Calculated properties

With PBEsol with a finer k-mesh on r²SCAN+rVV10 geometries, we obtain for the Mo/o-Hf$_{0.5}$Zr$_{0.5}$O$_2$/Mo stack in short circuit ((001)-oriented Pca2_1 film, (110)-oriented metal) (8 cation planes thick, ordered alloy, bcc Mo strained to fit the film, abrupt single-domain model, polarization counted from cubic fluorite, with 1/2 O removed and 1/2 N added for each outermost cation at its top interface, polarized away from the top interface) (remark: not checked against measurements; includes any change in the interface's reconstruction) an energy change from the stoichiometric interface (relative to O2 and N2 at 0 K, uncorrected) of 2.05 eV per O replaced.
With r²SCAN+rVV10, we obtain for the W/o-Hf$_{0.5}$Zr$_{0.5}$O$_2$/W stack in short circuit ((001)-oriented Pca2_1 film, (110)-oriented metal) (8 cation planes thick, ordered alloy, bcc W strained to fit the film, abrupt single-domain model, polarization counted from cubic fluorite, with 1/2 O removed and 1/2 F added for each outermost cation at its top interface, polarized toward the top interface) (remark: not checked against measurements; includes any change in the interface's reconstruction) an energy change from the stoichiometric interface (relative to O2 and F2 at 0 K, uncorrected) of 0.21 eV per O replaced.
Calculations on the Ru/o-Hf$_{0.5}$Zr$_{0.5}$O$_2$/Ru stack in short circuit ((111)-oriented Pca2_1 film, (0001)-oriented metal) (6 cation planes thick, ordered alloy, hcp Ru strained to fit the film, abrupt single-domain model, polarization counted from cubic fluorite, with 1/2 O removed and 1/2 F added for each outermost cation at its top interface, polarized toward the top interface) with LDA on r²SCAN+rVV10 geometries (remark: not checked against measurements; includes any change in the interface's reconstruction) yield an energy change from the stoichiometric interface (relative to O2 and F2 at 0 K, uncorrected) of -0.10 eV per O replaced.